First-principles data

Within DFT-r2SCAN, Ir2PdB3 [P63/mmc] is found to have a G-modulus of 66 GPa and an elastic modulus of 182 GPa.

Within DFT-HSE06, Si16Sb8As30Te9 [P-3] is found to have a calculated band gap of 0.7 eV.

NaBiTe2 [I4/mcm] was studied in HSEsol, where its total magnetic moment per atom equals 0.0 Bohr magnetons per atom.

Tl3FeF5 [Cmcm] was studied in r2SCAN+U, where its calculated band gap equals 1.8 eV.

Within r2SCAN+rVV10, NaRu2P2 [I4/mmm] is found to have a density ρ of 6.24 g/cm³, an energy relative to competing phases of -35 meV per atom, an E_coh of 5.01 eV atom⁻¹ and a density of states at the Fermi level of 0.47 per eV per atom.

Within an optimally tuned hybrid (PBE-based), Ac2TeSeF2 [P4/nmm] is found to have a tuned short-range Fock exchange fraction α of 38.6 % and a ⟨r²⟩ − ⟨r⟩² of the Wannier function used for tuning of 3.85 Å².

BaSrSn [Pnma] was studied in DFT-r2SCAN, where its density ρ equals 4.58 g/cm³, its energy relative to competing phases equals -23 meV per atom and its E_coh equals 3.16 eV atom⁻¹.

Within PBEsol+DMFT at 600 K, O3-NaFeO2 (double counting: following, kelvin: 600) is found to have a proportion of states on the magnetic ions at that gap's poorer edge of 49 %.

Within DFT-HSE06, vacancy-ordered double perovskite Tl2ZrCl6 [Fm-3m] is found to have a calculated band gap of 4.5 eV.

Within DFT-r2SCAN, MgNiO2 [Fd-3m] is found to have a volume per atom of 9 Å³ per atom.

Within r2SCAN+D4, (SBr2)(POBr3) [P1] is found to have a calculated lowest direct bandgap of 2.18 eV.

Within r2SCAN+rVV10, Ba2CoRhN2 [P-3m1] is found to have a total magnetic moment per atom of 0.0 Bohr magnetons per atom.

Tl2HgSe2 [Ibam] was studied in r2SCAN+rVV10, where its E_form equals -0.3 eV atom⁻¹.

Fe4PdF15 [C2] was studied in a study of an altermagnet's splitting in HSE06 (with r2SCAN+U's k-mesh correction) (remark: from a coarse k-mesh), where its average altermagnetic spin splitting (HSE06) equals 0.102 eV.

Within r2SCAN+U, Mn2VF6 [P-31m] is found to have a total magnetic moment per atom of 0.8 Bohr magnetons per atom.

KMgCl3 [P4/mbm] was studied in DFT-r2SCAN, where its density ρ equals 2.33 g/cm³, its energy relative to competing phases equals 13 meV per atom and its E_coh equals 3.50 eV atom⁻¹. Experimentally, KMgCl3 (phase not stated) has a density of 2.2 g/cm³.